First-principles data

hybrid DFT (HSE06) predicts that cubic BaTiO3 (Pm-3m) has a computed band gap of 3.26 eV. Measurements on it find a band gap of 3.41 eV (thermal gap from high-temperature equilibrium conductivity (above 600 C), conductivity minimum vs PO2). hybrid DFT (HSE06) gives the magnesium nickel oxide Mg2Ni3O8 (C2/m) a mean distance from Mg to its 6 nearest neighbours of 2.120 Å. HISS predicts that CaAsP2 (P-1) has a computed band gap of 0.67 eV. GAM gives ordered Sc3Hf1.5Ti0.5N4 (Cm) a density of states within about 0.4 eV of the Fermi level of 0.363 states/eV per atom. DFT (LDA) gives a (100)-oriented surface of calcium iron iridium phosphide CaFeIrP2 (I-4m2) (7.8 Å thin film) (remark: doubtful: it includes the strain energy of another functional's geometry) a surface energy of 1.95 J/m2. vdW-DF-cx gives a (110)-oriented surface of RuPt8 intermetallic (I4/mmm) (17.6 Å thin film) a density of states within about 0.2 eV of the Fermi level of 1.827 states/eV per atom. DFT (r2SCAN) gives the (110) surface of Cs2AgGaCl6 (Fm-3m) (7.2 Å film) a computed band gap of 2.51 eV. DFT (LDA) gives ordered Pt3Ga0.5Al0.5 (P4/mmm) a density of states within about 0.4 eV of the Fermi level of 0.593 states/eV per atom. PET-OMat-S (machine-learned potential) gives a neutral vacant Pt site in Fe2PtPdNi4 intermetallic (P4/mmm) (pure-element reservoirs, 32-atom supercell) a defect formation energy of 2.33 eV. PBEsol+U gives substitutional Au on the Sn site in ilmenite CdSnO3 (1/8 substitution) a net spin moment of the cell of 0.942 μB and a largest spin moment on one atom of 0.321 μB. SCAN+rVV10 predicts that the (10-11) Sn3As2S6 surface (P-3) (13.2 Å thin film) has an electron affinity of 3.59 eV. r2SCAN+D3(BJ) predicts that Ga3Se2S (P3m1) has a lattice constant a of 3.697 Å and a lattice constant c of 23.82 Å. DFT (r2SCAN) gives a (11-20)-oriented surface of ScZr2Rh4Zn intermetallic (R-3m) (9.0 Å thin film) a density of states within about 0.2 eV of the Fermi level of 0.523 states/eV per atom. DFT-PBEsol predicts that Ti3Si5Ge (C2) has a density of states within about 0.4 eV of the Fermi level of 0.420 states/eV per atom and an energy of mixing from TiSi2 and TiGe2 in the P6222 structure of 10.62 meV/atom. hybrid DFT (HSE06) predicts that the (100) YCuOSe surface (P4/nmm) (5.8 Å thin film) has an electron affinity of 2.66 eV. TM predicts that the (110) surface of Ba2Hf3O8 (C2/m) (17.1 Å film) has an ionization energy of 4.89 eV. rev-vdW-DF2 gives a (0001)-oriented surface of Rh3Pt intermetallic (P63/mmc) (6.6 Å thin film) a work function of 5.70 eV. DFT (LDA) gives the lithium gallium germanide Li2Ga22Ge3 (P1) (short dopant–dopant distance) (remark: doubtful) a density of states within about 0.4 eV of the Fermi level of 0.337 states/eV per atom. PET-MAD-S 1.6 (machine-learned potential) gives the sodium aluminum selenide NaAlSe2 (C2/m) a bulk modulus of 20 GPa. MACE-MPA-0 (machine-learned potential) predicts that substitutional Te on the As site (site 1 of 3) in Al5NAs3Sb (Cm) (1/18 substitution) has a substitution energy of 0.15 eV. r2SCAN+SOC gives HfTi2Al4 intermetallic (I4/mmm) an energy of formation of -0.44 eV/atom. hybrid DFT (HSE06) gives a neutral As-on-Sb antisite defect in ordered Cs2AuAs0.5Sb0.5 (Amm2) (32 atoms per supercell) a mean outward shift of the defect site's first shell of neighbours of -0.276 Å and a largest shift of a host atom of 0.278 Å. DFT (r2SCAN) gives the (100) La5P4S surface (I4/mmm) (8.4 Å thin film) (remark: doubtful) a density of states within about 0.2 eV of the Fermi level of 0.345 states/eV per atom. hybrid DFT (HSE06) gives the (110) surface of LaTa2Ru3 (P4/mmm) (4.4 Å film) (remark: doubtful) a density of states within about 0.2 eV of the Fermi level of 0.590 states/eV per atom.